| Crystal | System | Theory | Remark | Quadrupole coupling C_Q of ¹⁷O [MHz] | Field-gradient asymmetry η |
|---|---|---|---|---|---|
| reduced-density amorphous InGaZnO4 (ρ = 5.24 g cm⁻³) | O atom (neighbours Ga at 1.85 Å (which has 4 O), Zn at 1.94 Å (4 O), In at 2.15 Å (4 O); 2.47 Å from the defect) at an O vacancy (charge +2; the missing O was bonded to 1 In, 1 Ga and 1 Zn; nearest metals In at 2.3 Å, Zn at 2.4 Å, Ga at 2.8 Å, In at 3.1 Å and Ga at 3.4 Å) | LAK on r²SCAN geometries | such values missed their lab check; a learned potential made the glass | 4.51 | 0.58 |